Computed values

Crystal & System & Method & Remark & Mean nearest-neighbor cation–anion distance in cation layer 1 from the surface (two-face average) [angstrom] & Mean nearest-neighbor cation–anion distance in cation layer 2 from the surface (two-face average) [angstrom] & Mean nearest-neighbor cation–anion distance in cation layer 3 from the surface (two-face average) [angstrom] \\
\hline
substrate-free HfO$_2$ film 6 cation layers thick, cut parallel to the (100) plane of the antipolar Pbca crystal & hkl in the 10.0 × 5.2 × 5.0 Å cell setting, O → 2 F substitution at a coverage of 1 per 26 Å² on each surface & r2SCAN+rVV10 & not checked against measurements & 2.071 & 2.131 & 2.134 \\